DFT results

the gas-phase dissociative electron attachment e⁻ + Ge(OH)(Me-amd) → Ge(OH)⁻ + Me-amd, Me-amd: N,N'-dimethylacetamidinato / B2GP-PLYP-D3(BJ)//ωB97X-D3(BJ) (remark: not checked against measurements) / thermochemical threshold energy at 0 K: 3.29 eV
CuAl2 (I4/mcm), (110) surface, outer planes as cut: Cu2/Al/Al2/Al at depths of 0.0/0.8/2.1/3.5 Å, axes: 6.0 × 6.0 × 4.9 Å / optB88-vdW//rev-vdW-DF2 (remark: not checked against measurements) / work function: 4.7 eV
reaction Co(iPr-dad)2(g) + 3/2 Al(CH3)2Cl(g) → CoAl(s) + 1/2 AlCl3(g) + 23/6 CH3CHCH2(g) + 4 HCN(g) + 7/2 CH4(g), iPr-dad: 1,4-diisopropyl-1,4-diazabutadiene / optB88-vdW//rev-vdW-DF2 (remark: this method missed its lab check, putting depositions too far uphill) / electronic reaction energy: 4.74 eV / reaction free energy with each gas at 1 bar (200 °C): -2.87 eV / reaction free energy with each gas at 1 bar (300 °C): -4.30 eV / reaction free energy with each gas at 1 bar (400 °C): -5.72 eV
the gas-phase reaction cyclo[CH2CH2CH2CH2CHCH] → cyclo[CH2CH2CHCH2CHCH] + H / PBE0-D3(BJ) (remark: not checked against measurements) / reaction enthalpy at 298 K: 393.8 kJ/mol / reaction entropy at 298 K and 1 bar: 132 J/(mol K)
an N vacancy near the interface of Si3N4 on the polar faces of Al0.25Ga0.75N, 5.3 Å into the amorphous Si3N4 from interface 2, the N face, (000-1), of Al0.25Ga0.75N against Si3N4, at a site bonded to 3 Si / r2SCAN (remark: one site in one model; one charge is only metastable; includes a wider rearrangement of the stack; a lower state of another sort isn't counted; the same calculation in HSE06 missed its lab check) / transition level above valence band of Al0.25Ga0.75N (+1/0): 3.78 eV
CH2OH(ads) → CHOH(ads) + H(ads) on the Cu(111) surface / harmonic transition-state theory on r²SCAN+rVV10//rev-vdW-DF2 (remark: the same calculation in rev-vdW-DF2 missed its lab check on barriers) / log10 of the forward rate constant in s⁻¹ (200 °C): 4.6 / log10 of the forward rate constant in s⁻¹ (300 °C): 6.1 / log10 of the forward rate constant in s⁻¹ (400 °C): 7.1 / log10 of the backward rate constant in s⁻¹ (300 °C, per site at unit coverages): 8.9
Ge dangling bond with three Ge back-bonds in the near-interface region of Ge(001) covered by GeO2, 0.9 Å into the Ge from interface 1, total charge 0, reaction: Ge-H + H2O → Ge-OH + H2 / r²SCAN+rVV10 (remark: one path at one site in one model; the products have a lower arrangement; not checked against measurements) / reverse barrier: 0.72 eV / reaction energy (final less initial state): 1.03 eV
Re–Hg pair (neutral atoms, isolated), lowest potential curve found, separated-atom asymptote set to zero / scalar-relativistic Hartree-Fock (remark: not checked against measurements) / interaction energy (1 Å apart): 337.2 eV / interaction energy (1.1 Å apart): 214.0 eV
the reaction SiCl(CH3)2* → SiClCH3* + CH3* on Co(0001) / harmonic transition-state theory on optB88-vdW//rev-vdW-DF2 (remark: the same calculation in rev-vdW-DF2 missed its lab check on barriers) / log10 of the forward rate constant in s⁻¹ (200 °C): 5.9 / log10 of the forward rate constant in s⁻¹ (300 °C): 7.0 / log10 of the forward rate constant in s⁻¹ (400 °C): 7.8 / log10 of the backward rate constant in s⁻¹ (300 °C, per site at unit coverages): 7.3
Ti vacancy in a stack of monoclinic ZrO2(010) between TiN(001) electrodes, interface 1, electrode-side interfacial plane, coordination 5 N + 1 O, 9.2×10^13 cm^-2 / HSE06 (remark: one site in one model; includes a wider rearrangement of the stack; another form of the defect shifts it differently; only its sign was checked against measurements) / shift of the electron barrier (positive if the effective work function rises): 0.03 eV
heavily nitrogen-doped Si3Ge (P-4m2) with 12.5% germanium-site substitution (1.5×10²¹ cm⁻³), ordered alloy, periodic array of neutral dopants, at the undoped r2SCAN lattice, site symmetry m, no spin-orbit coupling / HSE06 on r²SCAN geometries (remark: not checked against measurements; another form is close in energy, and other methods may prefer it) / energy of the conduction valley at 0.33 of the way from Γ to Z relative to the band edge (undoped host): 0.180 eV
gas-phase reaction ZnMe(CF3) → ZnMe + CF3 / a collision-limit estimate on CCSD(T)//PBE0-D3(BJ) (remark: not checked against measurements) / log10 of an upper bound on the high-pressure rate constant in s⁻¹ (200 °C): -17.5 / log10 of an upper bound on the high-pressure rate constant in s⁻¹ (300 °C): -11.3 / log10 of an upper bound on the high-pressure rate constant in s⁻¹ (400 °C): -6.9
Li2CuSn2 (I41/amd, no. 141), r²SCAN geometry / PBEsol + Boltzmann transport with a constant mean free path (remark: the same calculation in r2SCAN missed its lab check) / ordinary weak-field Hall coefficient at 295 K (negative if electron-like) (field along a): 6.41 ×10⁻¹⁰ m³/C / ordinary weak-field Hall coefficient at 295 K (negative if electron-like) (field along c): 2.06 ×10⁻¹⁰ m³/C / ordinary weak-field Hall coefficient at 295 K (negative if electron-like) (averaged over directions): 4.96 ×10⁻¹⁰ m³/C
gas-phase reaction TaCl4(OCH2CF3) → TaCl4 + OCH2CF3 / a collision-limit estimate on CCSD(T)//PBE0-D3(BJ) (remark: not checked against measurements) / log10 of an upper bound on the high-pressure rate constant in s⁻¹ (200 °C): -24.1 / log10 of an upper bound on the high-pressure rate constant in s⁻¹ (300 °C): -16.4 / log10 of an upper bound on the high-pressure rate constant in s⁻¹ (400 °C): -11.0
YNi2Ge2 (I4/mmm, no. 139) / r2SCAN (remark: not checked against measurements) / product ρλ of resistivity and mean free path (constant mean free path, along a): 12.4 ×10⁻¹⁶ Ω m² / product ρλ of resistivity and mean free path (constant mean free path, along c): 9.43 ×10⁻¹⁶ Ω m² / product ρλ of resistivity and mean free path (constant mean free path, averaged over directions): 11.2 ×10⁻¹⁶ Ω m²
a-InGaZnO4 obtained at a quenching rate of 270 K ps⁻¹, O atom (bonded to 3 Ga; 3.40 Å from the defect) at interstitial H (charge -1; as H on metal; nearest metals Ga at 1.6 Å, Zn at 2.5 Å, Zn at 2.8 Å, Ga at 3.1 Å and Ga at 3.2 Å) / r2SCAN (remark: not checked against measurements; a learned potential made the glass; usually not the lowest form at this charge; without the cell's charged background, about 0.2 eV higher per unit of positive charge; with the core hole its sign may differ) / initial-state O 1s binding-energy shift (relative to its element's mean in the defect-free film): 0.14 eV / initial-state O 1s binding-energy shift (relative to the same atom without the defect): -0.20 eV
MnP-type WP (Pnma), r2SCAN structure, axes b < a < c / HSE06 + Boltzmann transport with a constant relaxation time (remark: the same calculation in r2SCAN missed its lab check on Hall coefficients for a constant mean free path; so anisotropic that a polycrystal's value can lie far from the mean) / ordinary weak-field Hall coefficient at 295 K (negative if electron-like) (field along a): -1.14 ×10⁻¹⁰ m³/C / ordinary weak-field Hall coefficient at 295 K (negative if electron-like) (field along b): -4.80 ×10⁻¹⁰ m³/C / ordinary weak-field Hall coefficient at 295 K (negative if electron-like) (field along c): 3.10 ×10⁻¹⁰ m³/C / ordinary weak-field Hall coefficient at 295 K (negative if electron-like) (averaged over directions): -0.947 ×10⁻¹⁰ m³/C
clean GaN(10-10) surface, surface N atom (bonded to 3 Ga, and to B of the adsorbate; level with the adsorbate-free surface's top heavy atom) beside reacted BCl3 (split into BCl2 (on N) and Cl (on Ga)), areal coverage of 1.01 per square nanometer / r²SCAN ΔSCF on r²SCAN+rVV10 geometries (remark: its lab check passed, but had no case like this; other products may be lower) / core-level N 1s binding energy (from the vacuum level of the adsorbate-free surface, calibrated to one measured line): 402.97 eV / core-level N 1s binding-energy shift (relative to the substrate's own line): 1.18 eV / initial-state part of the N 1s shift (relative to the substrate's own line): 0.65 eV / final-state (screening) part of the N 1s shift (relative to the substrate's own line): 0.53 eV
Cl substituting for one W atom at a depth of 4.6 Å in W(100) / RPBE on rescaled rev-vdW-DF2 geometries (remark: the same calculation in rev-vdW-DF2 missed its lab check on pure metals) / substitution energy (Cl taken from gaseous HCl minus ½ H2, W returned to solid W): 5.85 eV
am-SiO2 with a surface OH concentration of 4.1 per nm², S atom (in a molecule with no bond to the surface; bonded to H and C; accepting 2 H bonds from O) of intact adsorbed HexSH, areal coverage of 0.69 per square nanometer / r²SCAN on r²SCAN+rVV10 geometries (remark: one small patch, and a learned potential made the glass; the surface is metastable, as it has a lower form) / Bader charge of S (ground state): -0.08 e / Bader charge of S (with the core hole, counting its charge): -0.08 e / adsorbate's gain of Bader electrons with the core hole (which overstates the charge transfer): 0.13
gaseous MeNO2, name: nitromethane / B2GP-PLYP-D3(BJ)//ωB97X-D3(BJ) / vertical ionization energy: 11.66 eV / adiabatic ionization energy: 11.20 eV / adiabatic electron affinity: 0.15 eV
bare anatase TiO2(101), etch step *OH + *OH → *O + H2O(g) (H2O forming from OH and a neighbouring OH; once the site has reacted with 2 HF), 1.16 nm² cell / HSE06-D3(BJ)//r²SCAN+rVV10 (remark: not checked against measurements; the initial surface may have a lower form) / activation barrier: 0.72 eV / reverse barrier (from the adsorbed products): 0.38 eV
aqueous conversion of [Fe(C5HF6O2)(H2O)4]²⁺ (octahedral, sextet, ligand bound by 2 carbonyl O) to [Fe(C5HF6O2)(H2O)5]²⁺ (octahedral, sextet, ligand bound by 1 carbonyl O), balanced by liquid water; ligand, in any protonation state: hexafluoroacetylacetonate / PBE0-D3(BJ)/SMD//B3LYP-D4 with no outer waters (remark: not checked against measurements) / standard Gibbs energy change at 25 °C: 25.9 kJ/mol
the gas-phase insertion NbH3Cp2 + SiH2 → NbH2(SiH3)Cp2 / transition-state theory with Eckart tunneling on ωB97M-V//ωB97X-D3(BJ) (remark: this method missed its lab check on rates; in ωB97M-V at 300 °C it's limited by collisions, so only an upper bound; overstated, as the saddle lies below the reactants; may be far slower at low pressure) / log10 of the reaction probability per collision (100 °C, high-pressure limit): 0.0 / log10 of the reaction probability per collision (200 °C, high-pressure limit): 0.0 / log10 of the reaction probability per collision (300 °C, high-pressure limit): 0.0 / log10 of the reaction probability per collision (400 °C, high-pressure limit): 0.0
otherwise H-passivated Si(001)-2×1 surface, reaction SiH2Cl2(g) → SiHCl2* + H* (dissociative adsorption) at the two atoms of one dimer (bare Ge and bare Ge), 2.36 nm² supercell / transition-state theory on HSE06-D3(BJ)//r²SCAN+rVV10 (remark: r2SCAN+rVV10 missed its lab check on barriers) / log10 of the rate constant of crossing the barrier in s⁻¹ (from the adsorbed state, 800 °C): 9.8 / log10 of the rate constant of crossing the barrier in s⁻¹ (from the adsorbed state, 1000 °C): 10.1
Tc–La pair (neutral atoms, isolated), lowest potential curve found, separated-atom asymptote set to zero / scalar-relativistic CCSD(T) (remark: not checked against measurements) / interaction energy (0.35 Å apart): 8991.2 eV / interaction energy (0.4 Å apart): 6206.3 eV / interaction energy (0.45 Å apart): 4473.4 eV / interaction energy (0.5 Å apart): 3308.7 eV / interaction energy (0.6 Å apart): 1869.6 eV / interaction energy (0.7 Å apart): 1076.8 eV
Ni-substituting S at the [001] symmetric tilt Σ5 (210) grain boundary in CsCl-type NiAl, replacing the least crowded nickel atom, one solute atom for every 0.73 nm² / r2SCAN (remark: not checked against measurements) / segregation energy from a substitutional site in bulk NiAl (negative if bound): -0.83 eV
amorphous oxide of In and Ga in the atomic ratio 1:1, In atom (bonded to 6 O; to 5 O without the defect; 2.57 Å from the defect) at interstitial H (charge -1; as a hydroxyl; nearest metals Ga at 2.4 Å, In at 2.6 Å, In at 2.7 Å, Ga at 2.8 Å and Ga at 2.9 Å) / HSE06 on r²SCAN geometries (remark: such values missed their lab check, which had only other elements; a learned potential made the glass; the structure isn't a minimum in HSE06; metals trap two of the electrons, and in HSE06 such forms are almost never as stable as charge +1; includes a lasting rearrangement of the glass) / quadrupole coupling C_Q of ¹¹⁵In: -111 MHz
D0a MoNi3, after r2SCAN structural relaxation, unit cell with a < c < b / HSE06 + Boltzmann transport with a constant relaxation time (remark: the same calculation in r2SCAN missed its lab check on Hall coefficients for a constant mean free path; a component's sign depends on the scattering that is assumed; so anisotropic that a polycrystal's value can lie far from the mean) / ordinary weak-field Hall coefficient at 295 K (negative if electron-like) (field along a): 1.72 ×10⁻¹⁰ m³/C / ordinary weak-field Hall coefficient at 295 K (negative if electron-like) (field along b): 1.60 ×10⁻¹⁰ m³/C / ordinary weak-field Hall coefficient at 295 K (negative if electron-like) (field along c): 0.526 ×10⁻¹⁰ m³/C / ordinary weak-field Hall coefficient at 295 K (negative if electron-like) (averaged over directions): 1.28 ×10⁻¹⁰ m³/C
Al(Me-amd) adsorbed on Ni(111), Me-amd: N,N'-dimethylacetamidinate / rev-vdW-DF2 / shortest bond from adsorbate Al to surface Ni: 2.35 Å / Al-N bond length within the adsorbate: 1.93 Å / longest C-N bond length within the adsorbate: 1.44 Å / Al-C bond length within the adsorbate: 2.35 Å / C-C bond length within the adsorbate: 1.49 Å
amorphous In-Zn oxide (In:Zn = 1:1), O atom (bonded to 1 In and 3 Zn; 3.69 Å from the defect) at interstitial H (charge -1; as H on metal; nearest metals Zn at 1.7 Å, In at 1.8 Å, Zn at 2.5 Å, In at 2.8 Å and Zn at 3.3 Å) / r2SCAN (remark: such values missed their lab check; a learned potential made the glass; usually not the lowest form at this charge) / quadrupole coupling C_Q of ¹⁷O: 2.06 MHz / field-gradient asymmetry η: 0.85
GaAs, W interstitial defect, ground-state structure at each charge state q / DD-r²SCAN / lowest principal value of the elastic dipole (positive if it expands the crystal) (charge +1, Fermi level at the valence band top): 3.7 eV / middle principal value of the elastic dipole (positive if it expands the crystal) (charge +1, Fermi level at the valence band top): 3.7 eV / highest principal value of the elastic dipole (positive if it expands the crystal) (charge +1, Fermi level at the valence band top): 6.1 eV